DFT results

Formula  Case  Theory  Remark  Result
vapor-phase conversion of TaCl5 and SiCl3 into TaCl4 and SiCl4 by an abstraction mechanism  -  collision theory for hard spheres 5 Å across  not checked against measurements; no saddle was found, and the real rate may be far lower  upper-bound log₁₀[k_∞(100 °C)/(cm³ molec⁻¹ s⁻¹)] -9.7; upper-bound log₁₀[k_∞(200 °C)/(cm³ molec⁻¹ s⁻¹)] -9.6; upper-bound log₁₀[k_∞(300 °C)/(cm³ molec⁻¹ s⁻¹)] -9.6; upper-bound log₁₀[k_∞(400 °C)/(cm³ molec⁻¹ s⁻¹)] -9.5
gas-phase oxidative addition Ru(cymene) + HI → RuH(cymene)I  cymene: p-cymene  collision theory for hard spheres 5 Å across  not checked against measurements; no saddle was found, and the real rate may be far lower; needs a change of spin, so may be far slower; may be far slower at low pressure  log10 k (upper bound, k in cm³ molecule⁻¹ s⁻¹, singlet path, high-pressure limit, 100 °C) -9.6; log10 k (upper bound, k in cm³ molecule⁻¹ s⁻¹, singlet path, high-pressure limit, 200 °C) -9.6; log10 k (upper bound, k in cm³ molecule⁻¹ s⁻¹, singlet path, high-pressure limit, 300 °C) -9.5; log10 k (upper bound, k in cm³ molecule⁻¹ s⁻¹, singlet path, high-pressure limit, 400 °C) -9.5
gas-phase reaction Al(CH3CH(CH3)O)(CH3)2 + Si(NH2)(OSiH3)3 → Al(NHSi(OSiH3)3)(CH3)2 + CH3CH(CH3)OH  second reactant: a molecular model of an amino group on oxide; surface modeled: silicon oxynitride  collision-limit rate theory on PBE0-D3(BJ)//ωB97X-D3(BJ)  not checked against measurements; no saddle was found, and the real rate may be far lower; the pair has a much lower bound form, so the molecule may stay on the site instead; the new group bends back onto the metal, which a surface may not allow  upper-bound log₁₀[k_∞(100 °C)/(cm³ molec⁻¹ s⁻¹)] -15.0; upper-bound log₁₀[k_∞(200 °C)/(cm³ molec⁻¹ s⁻¹)] -14.2; upper-bound log₁₀[k_∞(300 °C)/(cm³ molec⁻¹ s⁻¹)] -13.6; upper-bound log₁₀[k_∞(400 °C)/(cm³ molec⁻¹ s⁻¹)] -13.2
gas-phase oxidative addition Ir(C2H4)Cp + SiH2Cl2 → IrH(SiHCl2)(C2H4)Cp  -  collision theory for hard spheres 5 Å across  not checked against measurements; no saddle was found, and the real rate may be far lower; may be far slower at low pressure  upper-bound log₁₀[k_∞(100 °C)/(cm³ molec⁻¹ s⁻¹)] -9.6; upper-bound log₁₀[k_∞(200 °C)/(cm³ molec⁻¹ s⁻¹)] -9.5; upper-bound log₁₀[k_∞(300 °C)/(cm³ molec⁻¹ s⁻¹)] -9.5; upper-bound log₁₀[k_∞(400 °C)/(cm³ molec⁻¹ s⁻¹)] -9.5